DFT results

## trigonal TlPdLa (P31m), Ge_Tl center, 1 in 9
optPBE-vdW results
near-Fermi-level density of states (DOS, window half-width ≈ 0.4 eV): 0.626 states/eV per atom

## MgAg2Sn (P4/mmm), neutral Sn-on-Ag antisite, 32-atom cell
HSE06 hybrid DFT results
near-Fermi-level density of states (DOS, window half-width ≈ 0.4 eV): 0.278 states/eV per atom

## hexagonal MoHfN2 (P-6m2)
r²SCAN-L results
near-Fermi-level density of states (DOS, window half-width ≈ 0.4 eV): 0.436 states/eV per atom

## Mg13Ag2 (P-1), Cu substituting for Ag, 1 in 6
OFR2 results
near-Fermi-level density of states (DOS, window half-width ≈ 0.4 eV): 0.358 states/eV per atom

## ZrTiVSe6 (Cm)
HSE06+D3(BJ) results
near-Fermi-level density of states (DOS, window half-width ≈ 0.4 eV): 0.215 states/eV per atom
spin polarisation in the vicinity of the Fermi level: 29.09 %
maximum atom-resolved spin moment: 1.693 Bohr magnetons
formation energy referenced to the C2/m phases of Ti2VSe6 and Zr2VSe6: 11.40 meV atom⁻¹

## CuZnBi (F-43m), Te substituting for Bi, 12.5% Te
DFT (PBEsol) results
near-Fermi-level density of states (DOS, window half-width ≈ 0.4 eV): 0.317 states/eV per atom

## monoclinic Y8P3S4 (C2/m), V_P^0 center (site 2 of 2), 30-atom cell
r2SCAN meta-GGA results
near-Fermi-level density of states (DOS, window half-width ≈ 0.4 eV): 0.402 states/eV per atom

## Ti3TlC (Pm-3m)
rSCAN results
near-Fermi-level density of states (DOS, window half-width ≈ 0.4 eV): 0.746 states/eV per atom

## tetragonal V3B2 (P4/mbm), Sc_V center (12-fold site), 1 in 18
AM05 results
near-Fermi-level density of states (DOS, window half-width ≈ 0.4 eV): 0.483 states/eV per atom

## cubic AlGaPdRu (F-43m), Zn_Ga center, 1 in 8
DFT (PBEsol) results
near-Fermi-level density of states (DOS, window half-width ≈ 0.4 eV): 0.317 states/eV per atom

## rhombohedral In3Pd4 (R-3)
r²SCAN+rVV10 results
near-Fermi-level density of states (DOS, window half-width ≈ 0.4 eV): 0.353 states/eV per atom

## tetragonal NbSr6O8 (I4/mmm)
HSE06 hybrid DFT results
near-Fermi-level density of states (DOS, window half-width ≈ 0.4 eV): 0.300 states/eV per atom